Q: What does ωB97X-D3(BJ) give for gaseous GaCpMe2⁻ (doublet, anion of: (cyclopentadienyl)dimethylgallium)?
A: The Ga partial atomic charge (Hirshfeld) is 0.15 e, the Cp ligand charge (Hirshfeld) is -0.56 e, the least positive Hirshfeld charge on one methyl ligand is -0.31 e, the highest Hirshfeld charge on any one methyl ligand is -0.29 e, the Hirshfeld Nα − Nβ for the Ga atom is 0.68 and the integrated spin density on the cyclopentadienyl moiety (Hirshfeld partitioning) is 0.12.